## single Ir atom adsorbed at a close-packed step of Rh(100)
transition-state theory on PBEsol results
remark: the same calculation in r2SCAN+rVV10 missed its lab check on barriers; the prefactor is assumed, and may be tenfold off
rate per path of descending the step by exchange (25 °C): 0.00012 s⁻¹
rate per path of descending the step by exchange (100 °C): 0.22 s⁻¹
rate per path of descending the step by exchange (250 °C): 1200 s⁻¹
rate per path of descending the step by exchange (400 °C): 130000 s⁻¹

## single Cu adatom at an A-type step on Cu(111) with 50% Ge in the edge row, at every other site
transition-state theory on PBEsol with r2SCAN+rVV10's prefactor results
remark: the same calculation in r2SCAN+rVV10 missed its lab check on barriers; the added element's arrangement is assumed; the prefactor is assumed, and may be tenfold off; only a scale, as the barrier is under 3 kT
rate per path of descending the step by exchange (400 °C): 1.8e+11 s⁻¹

## Ru monomer at a triangular-microfacet B step of Ru(0001) with every third edge atom replaced by W
transition-state theory on RPBE with PBEsol's prefactor results
remark: the same calculation in r2SCAN+rVV10 missed its lab check on barriers; the added element's arrangement is assumed; the prefactor is assumed, and may be tenfold off
rate per path of descending the step by exchange (25 °C): 0.0081 s⁻¹
rate per path of descending the step by exchange (100 °C): 7.2 s⁻¹
rate per path of descending the step by exchange (250 °C): 16000 s⁻¹
rate per path of descending the step by exchange (400 °C): 1.2e+06 s⁻¹